Simulation summary

Within PET-OMat-S (machine-learned potential), K2 P2 Pb1 Sn1 (P3m1, #156) is found to have a volume per atom of 31.4 Å3/atom.

CrB-type VB was studied in RPA@r2SCAN, where its enthalpy of formation equals -0.84 eV per atom. In the lab, it shows a formation enthalpy of -33.1 kcal/mol (298 K).

Hf1 N1 Sc1 (P3m1, #156) was studied in PET-OMAD-S (machine-learned potential), where its isotropic shear modulus μ (Hill approximation) equals 81.47 GPa, its VRH-averaged elastic modulus E equals 203.0 GPa, its second-order elastic constant C11 equals 260.7 GPa, its second-order elastic constant C12 equals 62.59 GPa, its second-order elastic constant C13 equals 68.99 GPa and its second-order elastic constant C33 equals 275.3 GPa.

Cd1 Pb5 Se3 Te3 (P3m1, #156) was studied in hybrid DFT (HSE06) (remark: without LO-TO splitting), where its highest phonon wavenumber at q = 0 (without LO–TO splitting) equals 143 cm⁻¹.

Ag1 In1 Ni2 (P6_3/mmc, #194) was studied in hybrid DFT (HSE06), where its calculated band gap equals 0.00 eV.

Hf4 Pd1 Zn1 (Cmmm, #65) was studied in AM05 (remark: doubtful: it includes the strain energy of another functional's geometry), where its enthalpy of formation equals -0.35 eV per atom.

Within DFT (PBEsol), K4AuBr2Cl (P2/m) (remark: without LO-TO splitting) is found to have a highest phonon wavenumber at q = 0 (without LO–TO splitting) of 148 cm⁻¹.

Within rev-vdW-DF2, Hf3 Te2 (I4/mmm, #139) (+4.5% strain applied along the [100] axis) is found to have a DOS within ~0.2 eV of E_F of 0.537 states/eV per atom, a strain energy per atom of 15.07 meV/atom and a σ_uniaxial (tensile > 0) of 4.419 GPa.

Within B3PW91, RbZnInBr6 (P312) is found to have a volume per atom of 36.5 Å3/atom.

Al8 Co1 Fe1 Hf2 (I4/mmm, #139) was studied in PET-OMat-S (machine-learned potential) (remark: without LO-TO splitting), where its highest phonon wavenumber at q = 0 (without LO–TO splitting) equals 412 cm⁻¹.

O5 Sc2 Sr2 (P4/mmm, #123) was studied in rigid-ion Morse (force field) (remark: without LO-TO splitting), where its highest phonon wavenumber at q = 0 (without LO–TO splitting) equals 859 cm⁻¹.

Within DFT (r2SCAN), I3 Li2 Tl1 (P-4m2, #115) (P = 4 GPa) is found to have a relative volume variation of -14.80 %.

Within DFT (PBEsol), Cd2 Mg3 Te6 Zn1 (P3m1, #156) is found to have an enthalpy of formation of -0.59 eV per atom.

Sr2MgO2ClBr (I4mm) was studied in RPA@r2SCAN, where its enthalpy of formation equals -2.89 eV per atom.

Within rVV10, Br6 Pb2 Sn1 (R-3m, #166) (P = 4 GPa) is found to have a calculated band gap of 1.76 eV.

Hf2Nb2CN2 (Imm2) was studied in DFT (r2SCAN), where its volume per atom equals 12.9 Å3/atom.

Within MACE-MPA-0 (machine-learned potential), Hg5S4Te (P3m1) is found to have a second-order elastic constant C44 of 11.43 GPa, a Voigt-Reuss-Hill Poisson ratio ν_VRH of 0.360, an aggregate compressional wave velocity V_P of 2.893 km/s, a shear sound speed (polycrystalline) of 1.354 km/s and a Debye temperature from elastic wave velocities of 147.6 K.

Within DFT (r2SCAN), AgInI4 (I-4) (at 3 GPa) is found to have a calculated minimum direct band gap of 1.987 eV.

Al1 Co2 Pt2 (C2/m, #12) was studied in MACE-MPA-0 (machine-learned potential), where its compression modulus equals 206 GPa.

Ge2 O8 Ti1 Zr1 (Cmm2, #35) (at the lattice parameters of Hf2ZrTiO8) was studied in hybrid DFT (HSE06), where its calculated band gap equals 3.26 eV.

Al1 B1 Ga2 P4 (Amm2, #38) was studied in DFT (r2SCAN), where its lowest zone-center optical phonon frequency (negative if imaginary) equals 90.09 cm⁻¹.

Hg1 S4 Zn3 (Cm, #8) (P = 2 GPa) was studied in hybrid DFT (HSE06), where its maximum first-shell bond length around mercury equals 2.507 angstrom and its relative volume variation equals -2.676 %.

NbV2Rh3 (P4/mmm) was studied in MACE-MPA-0 (machine-learned potential), where its enthalpy of formation equals -0.39 eV per atom.

Cu1 P1 Ru1 (F-43m, #216) (at the lattice parameters of RuPdP) was studied in r2SCAN+SOC, where its DOS within ~0.2 eV of E_F equals 0.513 states/eV per atom and its Fermi velocity averaged over the Fermi surface equals 5.962 10⁵ m/s.